Relaxed structures from a DFT study of these cases:
- In on Si's site with added H near the interface of pseudomorphic Si0.75Ge0.25 on Si(001)
- In on Si's site near the interface of pseudomorphic Si0.75Ge0.25 on Si(001)

They can include metastable forms and reference structures, such as a clean host or a free molecule. Learned potentials proposed many of the starting structures, and made any amorphous part.

A periodic cell (Ge30HInSi209, charge -2), relaxed in r2SCAN:
241
Lattice="12.174 0 0 0 12.174 0 0 0 32.9198" pbc="T T T"
Si 7.916 0.601 0.684
Si 11.564 1.856 0.688
Si 3.04 3.034 0.708
Si 6.682 4.289 0.689
Ge 10.346 5.479 0.711
Si 1.831 6.683 0.704
Si 5.472 7.924 0.705
Ge 9.124 9.135 0.713
Ge 0.631 10.309 0.69
Si 4.273 11.564 0.712
Ge 0.013 0.028 2.081
Si 3.665 1.216 2.072
Ge 7.316 2.446 2.078
Si 10.975 3.638 2.098
Si 2.413 4.853 2.059
Si 6.109 6.109 2.057
Si 9.753 7.31 2.119
Si 1.231 8.477 2.103
Si 4.859 9.736 2.084
Si 8.472 10.979 2.082
Ge 4.254 5.496 3.44
Si 7.915 6.711 3.44
Si 1.868 0.61 3.453
Si 5.476 1.798 3.453
Si 9.17 3.04 3.468
Si 0.609 4.278 3.454
Si 11.584 7.895 3.474
Si 3.041 9.127 3.459
Si 6.674 10.348 3.456
Ge 10.305 11.57 3.487
Si 6.09 0.001 4.826
Si 3.619 7.318 4.844
Si 7.299 8.517 4.795
Si 10.967 9.713 4.821
Si 2.458 10.968 4.804
Si 9.731 1.254 4.876
Ge 1.227 2.436 4.853
Ge 4.885 3.625 4.872
Ge 8.541 4.881 4.856
Si 0.011 6.078 4.855
Si 7.896 0.65 6.195
Si 11.554 1.828 6.247
Si 1.828 6.682 6.225
Ge 5.486 7.882 6.212
Ge 9.139 9.081 6.207
Ge 0.612 10.371 6.208
Si 4.252 11.605 6.171
Si 3.046 3.046 6.273
Si 6.716 4.256 6.266
Si 10.392 5.468 6.254
Si 0.006 0.036 7.629
Si 3.655 1.206 7.595
Si 7.31 2.43 7.607
Si 10.982 3.642 7.619
Si 2.456 4.875 7.617
Si 6.1 6.056 7.638
Si 9.722 7.247 7.627
Si 1.193 8.504 7.568
Ge 4.87 9.795 7.584
Ge 8.546 10.999 7.589
Si 1.838 0.632 8.985
Si 5.466 1.84 8.951
Si 9.148 3.019 8.962
Si 0.639 4.261 8.984
Si 4.276 5.455 8.999
Si 7.918 6.654 9.002
Ge 11.561 7.907 9.011
Ge 2.984 9.151 8.975
Si 6.71 10.386 8.956
Si 10.387 11.578 9.007
Si 8.535 4.811 10.333
Ge 7.326 8.57 10.333
Ge 6.122 0.034 10.37
Si 9.737 1.206 10.36
Si 1.263 2.455 10.362
Si 4.879 3.62 10.355
Si 0.079 6.062 10.379
Ge 3.664 7.308 10.392
Si 10.979 9.779 10.403
Si 2.389 10.992 10.372
Ge 11.597 1.774 11.744
Si 6.736 4.149 11.663
Ge 10.396 5.432 11.702
Si 5.492 7.989 11.718
Si 9.155 9.202 11.739
Si 7.966 0.597 11.793
Si 3.049 3.084 11.762
Si 1.835 6.693 11.802
Si 0.632 10.328 11.773
Ge 4.219 11.621 11.767
H 8.183 6.774 12.005
Si 9.411 7.212 12.925
Si 3.598 1.271 13.148
Si 7.316 2.418 13.103
Ge 10.944 3.613 13.188
Si 2.384 4.859 13.17
In 6.071 6.043 13.204
Si 1.219 8.514 13.15
Ge 4.873 9.751 13.165
Si 8.553 10.957 13.156
Si 0.016 12.116 13.16
Ge 11.416 7.901 14.385
Si 1.825 0.573 14.52
Ge 5.468 1.839 14.525
Si 9.061 3.074 14.534
Si 0.601 4.248 14.533
Si 3.022 9.099 14.537
Si 6.741 10.347 14.546
Si 10.364 11.546 14.53
Si 4.097 5.427 14.642
Si 7.98 6.723 14.71
Ge 9.717 1.225 15.903
Ge 1.228 2.418 15.925
Ge 12.168 6.111 15.897
Si 3.612 7.299 15.941
Si 10.958 9.727 15.894
Si 2.431 10.931 15.896
Si 6.086 12.15 15.912
Si 4.836 3.659 15.959
Si 8.546 4.873 15.973
Si 7.337 8.555 15.966
Si 7.879 0.598 17.302
Si 11.554 1.827 17.318
Si 3.066 3.018 17.336
Si 6.689 4.268 17.285
Si 10.362 5.449 17.324
Si 1.82 6.715 17.322
Si 5.473 7.919 17.267
Si 9.151 9.169 17.306
Si 0.593 10.351 17.264
Si 4.252 11.549 17.268
Si 7.29 2.439 18.649
Si 6.083 6.097 18.641
Si 9.738 7.308 18.641
Si 4.858 9.731 18.642
Si 3.65 1.185 18.668
Si 10.972 3.647 18.687
Si 2.438 4.872 18.658
Si 1.195 8.538 18.66
Si 8.526 10.97 18.673
Si 12.173 12.165 18.651
Si 1.82 0.596 20.023
Si 5.476 1.817 20.018
Si 9.123 3.041 20.015
Si 0.625 4.259 20.032
Si 4.264 5.481 20.012
Si 7.91 6.704 20.003
Si 11.55 7.921 20.018
Si 3.032 9.136 20.01
Si 6.687 10.346 20.009
Si 10.349 11.578 20.027
Si 9.74 1.226 21.384
Si 1.228 2.431 21.383
Si 4.871 3.652 21.372
Si 8.517 4.876 21.366
Si 0 6.093 21.374
Si 3.647 7.308 21.368
Si 7.298 8.523 21.371
Si 10.945 9.743 21.381
Si 2.428 10.951 21.384
Si 6.086 12.169 21.377
Si 7.913 0.606 22.737
Si 11.568 1.834 22.738
Si 3.05 3.046 22.738
Si 6.697 4.262 22.73
Si 10.345 5.482 22.728
Si 1.824 6.701 22.733
Si 5.473 7.915 22.73
Si 9.12 9.135 22.737
Si 0.601 10.347 22.74
Si 4.258 11.567 22.736
Si 12.171 0.004 24.096
Si 3.654 1.22 24.097
Si 7.305 2.436 24.092
Si 10.956 3.66 24.095
Si 2.434 4.874 24.093
Si 6.084 6.089 24.089
Si 9.736 7.306 24.091
Si 1.214 8.523 24.098
Si 4.868 9.741 24.094
Si 8.518 10.959 24.101
Si 1.825 0.615 25.453
Si 5.48 1.828 25.453
Si 9.13 3.044 25.452
Si 0.608 4.268 25.454
Si 4.26 5.482 25.451
Si 7.911 6.696 25.45
Si 11.561 7.914 25.454
Si 3.042 9.135 25.453
Si 6.691 10.349 25.456
Si 10.346 11.569 25.457
Si 6.085 0.002 26.815
Si 9.738 1.221 26.817
Si 1.216 2.442 26.813
Si 4.869 3.654 26.81
Si 8.518 4.869 26.811
Si 12.171 6.091 26.816
Si 3.651 7.308 26.809
Si 7.305 8.522 26.811
Si 10.956 9.742 26.814
Si 2.435 10.963 26.811
Si 7.91 0.61 28.174
Si 11.567 1.832 28.175
Si 3.045 3.048 28.171
Si 6.692 4.26 28.172
Si 10.343 5.476 28.172
Si 1.827 6.701 28.17
Si 5.479 7.912 28.166
Si 9.13 9.134 28.172
Si 0.611 10.351 28.17
Si 4.258 11.57 28.175
Si 0.006 0.004 29.53
Si 3.652 1.224 29.535
Si 7.298 2.434 29.535
Si 10.955 3.655 29.539
Si 2.437 4.876 29.529
Si 6.079 6.086 29.529
Si 9.734 7.303 29.527
Si 1.223 8.528 29.53
Si 4.873 9.738 29.524
Si 8.522 10.96 29.534
Si 1.829 0.611 30.895
Si 5.474 1.829 30.902
Si 9.124 3.041 30.893
Si 0.615 4.266 30.89
Si 4.257 5.481 30.898
Si 7.903 6.698 30.884
Si 11.565 7.91 30.877
Si 3.055 9.127 30.889
Si 6.693 10.35 30.889
Si 10.353 11.573 30.886
Si 8.497 4.869 32.238
Si 0.02 6.099 32.243
Si 7.278 8.516 32.242
Si 10.956 9.736 32.221
Si 2.474 10.961 32.24
Si 9.743 1.219 32.257
Si 1.221 2.44 32.253
Si 4.859 3.656 32.263
Si 3.652 7.305 32.265
Si 6.088 12.172 32.256

A periodic cell (Ge30HInSi209, charge -2), relaxed in r2SCAN:
241
Lattice="12.174 0 0 0 12.174 0 0 0 32.9198" pbc="T T T"
Si 7.921 0.606 0.682
Si 11.57 1.862 0.685
Si 3.045 3.038 0.705
Si 6.686 4.293 0.685
Ge 10.351 5.486 0.706
Si 1.836 6.687 0.702
Si 5.477 7.93 0.703
Ge 9.128 9.141 0.709
Ge 0.636 10.313 0.685
Si 4.277 11.569 0.71
Ge 0.019 0.032 2.076
Si 3.667 1.221 2.07
Ge 7.318 2.451 2.076
Si 10.98 3.646 2.09
Si 2.415 4.855 2.054
Si 6.112 6.113 2.051
Si 9.756 7.316 2.115
Si 1.235 8.481 2.097
Si 4.863 9.742 2.082
Si 8.478 10.985 2.079
Si 5.475 1.806 3.45
Si 0.611 4.282 3.449
Ge 4.256 5.501 3.432
Si 7.918 6.717 3.431
Si 1.873 0.615 3.45
Si 9.177 3.049 3.456
Si 11.588 7.9 3.467
Si 3.043 9.134 3.452
Si 6.679 10.359 3.451
Ge 10.312 11.578 3.483
Si 6.095 0.01 4.822
Ge 8.541 4.886 4.844
Si 0.011 6.082 4.845
Si 3.615 7.322 4.832
Si 7.303 8.524 4.78
Si 10.976 9.717 4.811
Si 2.465 10.972 4.8
Si 9.741 1.267 4.863
Ge 1.224 2.438 4.851
Ge 4.877 3.63 4.868
Si 7.906 0.676 6.177
Si 10.392 5.472 6.242
Si 1.828 6.685 6.216
Ge 5.486 7.89 6.191
Ge 9.144 9.088 6.189
Ge 0.619 10.378 6.203
Si 4.259 11.611 6.168
Si 11.555 1.829 6.25
Si 3.039 3.051 6.273
Si 6.716 4.258 6.251
Si 0.011 0.033 7.633
Si 3.654 1.208 7.587
Si 7.313 2.446 7.607
Si 10.983 3.65 7.614
Si 2.435 4.879 7.615
Si 6.088 6.059 7.608
Si 9.727 7.254 7.611
Si 1.197 8.507 7.556
Ge 4.885 9.794 7.578
Ge 8.575 11.026 7.553
Si 5.467 1.839 8.938
Si 6.743 10.435 8.912
Si 1.843 0.637 8.981
Si 9.156 3.031 8.963
Si 0.623 4.27 8.997
Si 4.277 5.44 8.971
Si 7.906 6.654 8.961
Ge 11.56 7.917 8.998
Ge 2.987 9.164 8.964
Si 10.388 11.582 9.011
Si 4.853 3.608 10.337
Si 8.516 4.832 10.318
Ge 7.376 8.608 10.252
Ge 6.126 0.038 10.364
Si 9.739 1.213 10.357
Si 1.256 2.456 10.358
Si 0.028 6.077 10.385
Ge 3.616 7.271 10.354
Si 10.96 9.765 10.405
Si 2.384 10.994 10.369
Si 5.44 8.186 11.54
Si 6.742 4.075 11.618
Ge 11.593 1.793 11.744
Ge 10.323 5.494 11.741
Si 7.98 0.571 11.783
Si 3.044 3.068 11.761
Si 1.808 6.682 11.802
Si 9.152 9.142 11.775
Si 0.617 10.35 11.766
Ge 4.22 11.613 11.763
H 6.161 7.048 12.176
Si 7.332 2.376 13.11
Si 9.748 7.335 13.147
Si 1.267 8.543 13.125
Si 3.601 1.261 13.154
Ge 10.919 3.635 13.182
Si 2.374 4.848 13.157
Ge 4.888 9.768 13.21
Si 8.557 10.937 13.155
Si 0.016 12.135 13.165
In 6.187 5.676 13.467
Si 1.828 0.575 14.524
Ge 5.468 1.836 14.53
Si 9.065 3.066 14.544
Si 0.594 4.242 14.527
Ge 11.593 7.962 14.51
Si 10.364 11.555 14.525
Si 3.034 9.107 14.562
Si 6.764 10.361 14.566
Si 4.038 5.426 14.683
Si 8.087 6.764 14.676
Ge 9.716 1.221 15.917
Ge 1.225 2.416 15.929
Ge 0.019 6.074 15.938
Si 10.955 9.774 15.936
Si 2.437 10.945 15.91
Si 6.088 12.156 15.929
Si 4.828 3.646 15.982
Si 8.565 4.877 15.97
Si 3.619 7.317 15.971
Si 7.344 8.555 15.963
Si 7.882 0.599 17.316
Si 11.557 1.824 17.328
Si 6.694 4.28 17.286
Si 10.363 5.447 17.35
Si 5.492 7.914 17.283
Si 9.15 9.162 17.325
Si 0.613 10.358 17.291
Si 4.258 11.55 17.282
Si 3.055 3.012 17.355
Si 1.836 6.717 17.354
Si 3.653 1.181 18.682
Si 7.298 2.445 18.652
Si 10.976 3.638 18.701
Si 2.444 4.865 18.68
Si 6.091 6.094 18.659
Si 9.744 7.308 18.663
Si 1.204 8.54 18.681
Si 4.871 9.731 18.651
Si 8.526 10.97 18.686
Si 0.002 12.169 18.668
Si 1.826 0.595 20.036
Si 5.483 1.823 20.023
Si 9.126 3.041 20.027
Si 0.626 4.257 20.046
Si 4.271 5.481 20.028
Si 7.916 6.702 20.02
Si 11.559 7.92 20.035
Si 3.047 9.134 20.023
Si 6.693 10.345 20.023
Si 10.353 11.574 20.037
Si 9.742 1.223 21.393
Si 1.23 2.428 21.395
Si 4.876 3.65 21.382
Si 8.523 4.872 21.38
Si 0.004 6.091 21.39
Si 3.654 7.306 21.383
Si 7.303 8.522 21.384
Si 10.952 9.743 21.394
Si 2.437 10.949 21.395
Si 6.092 12.173 21.383
Si 7.917 0.606 22.746
Si 11.571 1.831 22.748
Si 3.054 3.044 22.747
Si 6.701 4.261 22.741
Si 10.35 5.48 22.742
Si 1.831 6.7 22.745
Si 5.479 7.914 22.742
Si 9.127 9.133 22.748
Si 0.609 10.345 22.75
Si 4.266 11.569 22.744
Si 0.003 0.002 24.104
Si 3.659 1.219 24.105
Si 7.309 2.434 24.1
Si 10.961 3.656 24.104
Si 2.439 4.871 24.1
Si 6.09 6.087 24.099
Si 9.741 7.304 24.101
Si 1.219 8.521 24.106
Si 4.874 9.741 24.1
Si 8.523 10.957 24.108
Si 1.831 0.614 25.459
Si 5.485 1.828 25.461
Si 9.135 3.043 25.459
Si 0.614 4.267 25.46
Si 4.265 5.48 25.458
Si 7.916 6.695 25.459
Si 11.567 7.913 25.462
Si 3.048 9.136 25.458
Si 6.698 10.349 25.463
Si 10.352 11.568 25.463
Si 6.09 0.001 26.82
Si 9.744 1.22 26.821
Si 1.222 2.441 26.818
Si 4.874 3.654 26.815
Si 8.523 4.867 26.817
Si 0.003 6.089 26.821
Si 3.657 7.308 26.813
Si 7.31 8.521 26.817
Si 10.961 9.741 26.819
Si 2.44 10.962 26.817
Si 7.916 0.611 28.177
Si 11.572 1.833 28.178
Si 3.05 3.049 28.175
Si 6.697 4.261 28.176
Si 10.349 5.477 28.174
Si 1.833 6.703 28.174
Si 5.483 7.913 28.171
Si 9.135 9.135 28.177
Si 0.616 10.354 28.173
Si 4.264 11.571 28.178
Si 0.01 0.005 29.532
Si 3.657 1.225 29.537
Si 7.304 2.434 29.537
Si 10.96 3.656 29.541
Si 2.442 4.877 29.53
Si 6.084 6.087 29.532
Si 9.739 7.303 29.529
Si 1.227 8.529 29.532
Si 4.877 9.739 29.527
Si 8.526 10.962 29.536
Si 1.834 0.614 30.894
Si 5.48 1.832 30.903
Si 9.129 3.045 30.894
Si 0.621 4.269 30.89
Si 4.262 5.484 30.899
Si 7.909 6.701 30.885
Si 11.57 7.913 30.876
Si 3.059 9.13 30.891
Si 6.697 10.354 30.89
Si 10.357 11.578 30.887
Si 8.501 4.871 32.236
Si 0.026 6.102 32.239
Si 7.282 8.519 32.24
Si 10.96 9.739 32.217
Si 2.48 10.965 32.239
Si 6.092 0.001 32.256
Si 9.748 1.223 32.256
Si 1.226 2.443 32.251
Si 4.863 3.658 32.261
Si 3.657 7.308 32.265

A periodic cell (Ge30HInSi209, charge -1, net moment 1 μB), relaxed in r2SCAN:
241
Lattice="12.174 0 0 0 12.174 0 0 0 32.9198" pbc="T T T"
Si 7.92 0.607 0.682
Si 11.569 1.861 0.686
Si 3.044 3.038 0.705
Si 6.686 4.293 0.686
Ge 10.351 5.486 0.706
Si 1.835 6.688 0.703
Si 5.477 7.93 0.704
Ge 9.127 9.141 0.71
Ge 0.635 10.314 0.685
Si 4.276 11.569 0.71
Ge 0.018 0.032 2.077
Si 3.667 1.221 2.07
Ge 7.317 2.451 2.076
Si 10.979 3.646 2.091
Si 2.414 4.856 2.055
Si 6.112 6.114 2.052
Si 9.756 7.316 2.114
Si 1.235 8.482 2.097
Si 4.862 9.742 2.082
Si 8.477 10.986 2.078
Si 0.61 4.281 3.45
Ge 4.256 5.502 3.432
Si 7.917 6.717 3.432
Si 1.871 0.615 3.451
Si 5.475 1.806 3.45
Si 9.175 3.049 3.457
Si 11.587 7.901 3.466
Si 3.043 9.135 3.453
Si 6.678 10.36 3.451
Ge 10.31 11.579 3.481
Si 6.095 0.012 4.823
Ge 8.541 4.886 4.845
Si 0.011 6.083 4.845
Si 3.615 7.323 4.832
Si 7.302 8.525 4.781
Si 10.973 9.719 4.809
Si 2.464 10.973 4.801
Si 9.74 1.267 4.864
Ge 1.224 2.438 4.851
Ge 4.877 3.631 4.869
Si 7.905 0.676 6.18
Si 10.392 5.471 6.242
Si 1.827 6.685 6.215
Ge 5.485 7.891 6.191
Ge 9.143 9.088 6.19
Ge 0.615 10.38 6.199
Si 4.259 11.612 6.169
Si 11.554 1.829 6.25
Si 3.038 3.052 6.273
Si 6.715 4.258 6.252
Si 0.011 0.034 7.633
Si 3.655 1.21 7.589
Si 7.313 2.446 7.609
Si 10.983 3.65 7.614
Si 2.436 4.88 7.616
Si 6.087 6.061 7.609
Si 9.727 7.254 7.61
Si 1.191 8.509 7.551
Ge 4.884 9.796 7.577
Ge 8.574 11.025 7.554
Si 5.466 1.841 8.942
Si 6.742 10.434 8.914
Si 1.842 0.638 8.982
Si 9.156 3.031 8.964
Si 0.622 4.271 8.998
Si 4.276 5.444 8.973
Si 7.905 6.654 8.962
Ge 11.559 7.918 8.997
Ge 2.979 9.17 8.955
Si 10.387 11.582 9.011
Si 4.855 3.613 10.342
Si 8.515 4.832 10.321
Ge 3.607 7.283 10.342
Ge 7.376 8.607 10.255
Ge 6.126 0.037 10.366
Si 9.74 1.214 10.358
Si 1.257 2.457 10.359
Si 0.027 6.078 10.385
Si 10.961 9.765 10.405
Si 2.384 10.995 10.369
Si 5.435 8.177 11.533
Si 6.743 4.077 11.626
Ge 11.593 1.793 11.745
Ge 10.323 5.494 11.74
Si 7.98 0.571 11.784
Si 3.046 3.063 11.761
Si 1.809 6.682 11.799
Si 9.153 9.142 11.775
Si 0.617 10.349 11.766
Ge 4.225 11.602 11.764
H 6.106 6.965 12.087
Si 7.334 2.374 13.112
Si 9.752 7.336 13.146
Si 1.268 8.541 13.125
Si 3.605 1.254 13.153
Ge 10.922 3.636 13.182
Si 2.379 4.848 13.155
Ge 4.894 9.753 13.214
Si 8.559 10.937 13.156
Si 0.017 12.135 13.165
In 6.191 5.691 13.471
Si 1.829 0.575 14.525
Ge 5.47 1.834 14.531
Si 9.067 3.067 14.544
Si 0.597 4.243 14.526
Ge 11.595 7.962 14.511
Si 10.366 11.555 14.527
Si 3.034 9.104 14.564
Si 6.766 10.359 14.568
Si 4.04 5.427 14.683
Si 8.092 6.771 14.677
Ge 9.718 1.222 15.917
Ge 1.227 2.416 15.928
Ge 0.02 6.074 15.939
Si 10.957 9.774 15.936
Si 2.439 10.944 15.91
Si 6.089 12.156 15.93
Si 4.83 3.646 15.98
Si 8.565 4.88 15.969
Si 3.618 7.315 15.974
Si 7.346 8.557 15.968
Si 7.884 0.599 17.315
Si 11.559 1.825 17.327
Si 6.695 4.28 17.286
Si 10.364 5.448 17.349
Si 5.492 7.913 17.284
Si 9.152 9.163 17.327
Si 0.615 10.357 17.291
Si 4.259 11.549 17.283
Si 3.057 3.013 17.354
Si 1.834 6.717 17.356
Si 3.655 1.182 18.682
Si 7.299 2.446 18.652
Si 10.977 3.639 18.701
Si 2.445 4.864 18.68
Si 6.091 6.094 18.66
Si 9.746 7.308 18.664
Si 1.204 8.541 18.683
Si 4.872 9.732 18.652
Si 8.528 10.971 18.688
Si 0.004 12.17 18.668
Si 1.827 0.595 20.037
Si 5.484 1.823 20.023
Si 9.127 3.041 20.026
Si 0.626 4.257 20.047
Si 4.272 5.48 20.028
Si 7.917 6.703 20.021
Si 11.559 7.92 20.037
Si 3.047 9.134 20.024
Si 6.694 10.346 20.023
Si 10.355 11.575 20.038
Si 6.093 -0.001 21.384
Si 9.743 1.224 21.393
Si 1.231 2.428 21.396
Si 4.877 3.651 21.383
Si 8.524 4.873 21.38
Si 0.005 6.091 21.39
Si 3.655 7.306 21.383
Si 7.304 8.523 21.385
Si 10.952 9.743 21.395
Si 2.438 10.95 21.395
Si 7.918 0.606 22.746
Si 11.571 1.831 22.749
Si 3.055 3.044 22.748
Si 6.702 4.261 22.741
Si 10.35 5.48 22.742
Si 1.831 6.7 22.745
Si 5.48 7.915 22.743
Si 9.127 9.133 22.749
Si 0.61 10.346 22.75
Si 4.266 11.569 22.744
Si 0.003 0.002 24.104
Si 3.66 1.219 24.105
Si 7.31 2.435 24.101
Si 10.962 3.657 24.104
Si 2.44 4.872 24.101
Si 6.09 6.087 24.1
Si 9.741 7.305 24.102
Si 1.22 8.522 24.107
Si 4.875 9.742 24.101
Si 8.524 10.958 24.108
Si 1.831 0.615 25.46
Si 5.486 1.828 25.461
Si 9.135 3.044 25.46
Si 0.614 4.267 25.461
Si 4.266 5.481 25.458
Si 7.917 6.695 25.459
Si 11.567 7.914 25.462
Si 3.048 9.136 25.459
Si 6.698 10.349 25.463
Si 10.352 11.568 25.464
Si 6.09 0.002 26.82
Si 9.744 1.22 26.822
Si 1.222 2.441 26.819
Si 4.874 3.654 26.816
Si 8.523 4.868 26.818
Si 0.003 6.09 26.822
Si 3.657 7.308 26.814
Si 7.311 8.522 26.817
Si 10.961 9.741 26.82
Si 2.44 10.963 26.817
Si 7.915 0.611 28.177
Si 11.572 1.833 28.179
Si 3.05 3.05 28.175
Si 6.697 4.261 28.177
Si 10.349 5.477 28.175
Si 1.833 6.703 28.174
Si 5.484 7.913 28.171
Si 9.135 9.135 28.177
Si 0.616 10.353 28.174
Si 4.264 11.571 28.178
Si 0.01 0.005 29.532
Si 3.657 1.225 29.537
Si 7.303 2.435 29.537
Si 10.96 3.656 29.541
Si 2.442 4.877 29.531
Si 6.084 6.087 29.532
Si 9.739 7.304 29.529
Si 1.227 8.53 29.532
Si 4.878 9.739 29.527
Si 8.526 10.962 29.536
Si 1.834 0.614 30.895
Si 5.479 1.832 30.903
Si 9.129 3.045 30.894
Si 0.621 4.269 30.89
Si 4.262 5.485 30.899
Si 7.908 6.701 30.885
Si 11.57 7.914 30.877
Si 3.059 9.13 30.891
Si 6.697 10.354 30.89
Si 10.357 11.578 30.887
Si 8.501 4.872 32.237
Si 0.026 6.103 32.24
Si 7.282 8.519 32.241
Si 10.959 9.739 32.219
Si 2.479 10.965 32.239
Si 6.092 0.001 32.256
Si 9.747 1.223 32.257
Si 1.226 2.443 32.252
Si 4.863 3.659 32.262
Si 3.656 7.309 32.265
